DFT results

orthorhombic La4310(010) slab (Cmce) / DFT-r2SCAN / electron work function: 2.9 eV
triclinic Mn<sub>39</sub>Fe<sub>15</sub>GeB (P1) / DFT-r2SCAN / maximum local magnetic moment: 3.61 μB / magnetisation μ<sub>0M</sub>: 0.00 T / magnitude of the spin polarization at the Fermi level: 0.00 %
monoclinic Mg<sub>6</sub>Cr<sub>2</sub>RhV<sub>9</sub>O<sub>24</sub>(011) slab (C2/m) / RPBE / CO adsorption energy (RPBE): -2.43 eV
orthorhombic TaGaSi(113) slab (Fdd2) / DFT-r2SCAN / surface energy per unit area: 2.0 J/m²
monoclinic AlTaMoO<sub>6</sub>(10-2) slab (P2<sub>1</sub>/c) / r2SCAN+rVV10 / surface energy per unit area: 1.9 J/m²
Co5Ir (P-3m1) / DFT-r2SCAN / shear modulus: 119 GPa / Young's modulus E: 306 GPa
tetragonal Mo<sub>5</sub>SiAs<sub>2</sub>(001) slab (I4/mcm) / DFT-r2SCAN / surface energy per unit area: 1.6 J/m²
Ag2CdGeSeS3 (Pc) / DD-RSH-CAM with spin-orbit coupling / calculated DD-RSH-CAM minimum direct gap minus fundamental gap: 0.00 eV